Simulation summary

## orthorhombic Ca$_6$As$_3$O$_2$ (Fmmm), phosphorus on the arsenic site (8-fold site), 1 in 9
HSE06 results
remark: doubtful: it includes the strain energy of another functional's geometry
substitution energy E$_{sub}$: 0.1 eV

## rock-salt ScS (Fm-3m), Cu substituting for Sc, 1 in 16
AM05 results
remark: doubtful: it includes the strain energy of another functional's geometry
substitution energy E$_{sub}$: 2.7 eV

## TaNb2MoS8 (P-6m2), neutral Nb interstitial, 48-atom cell
PBEsol+DMFT results
maximum dynamically screened moment of a d shell in the paramagnetic state: 0.245 μ_B
highest instantaneous on-site magnetic moment of the d electrons: 1.748 μ_B

## trigonal NiPdCo$_4$(11$\bar{2}$0) slab (P3m1), 3.8 Å film
PBEsol results
DOS near E$_F$ (about ±0.2 eV): 1.334 states/eV per atom
near-E$_F$ spin polarization: -71.39 %
maximum spin magnetic moment on a single atom: 1.996 μ_B

## monoclinic AlCo$_3$Si$_5$ (C2/c)
r²SCAN results
atomic volume: 13 Å³ per atom

## hexagonal NiFe$_3$Co$_4$ (P$\bar{6}$m2)
PBEsol results
magnetic moment: 1.7 μ_B/atom

## TaHf$_2$SSe$_5$, neutral selenium vacancy defect (site 1 of 5) in a sheet, 27-atom cell
r2SCAN+D3(BJ)+SOC results
vacuum work function: 4.9 eV

## trigonal Nb$_3$TeI$_7$ (P3m1), nanosheet, 1 layer
HSE06+D3(BJ) results
theoretical band-gap energy: 1.4 eV

## triclinic V$_4$SrO$_{10}$ (P$\bar{1}$), ruthenium on the vanadium site (site 3 of 4), 1 in 8
HSE06 results
theoretical E$_{LUMO}$ − E$_{HOMO}$: 2.318 eV
total magnetization of the cell: 5 μ_B
maximum spin magnetic moment on a single atom: 0.977 μ_B

## PuRuB4 (Cmmm)
r2SCAN-L results
remark: not the ground state; doubtful: it includes the strain energy of another functional's geometry
heat of formation: -0.6 eV atom⁻¹

## tetragonal InBaP (P4/nmm)
PBEsol results
remark: without LO-TO splitting
highest-frequency Γ mode without LO–TO splitting: 307 1/cm

## cubic Pd$_{13}$Te$_3$ (Fd$\bar{3}$m), nickel on the palladium site (next to 1 Te), 1 in 26
r²SCAN results
DOS near E$_F$ (about ±0.4 eV): 0.601 states/eV per atom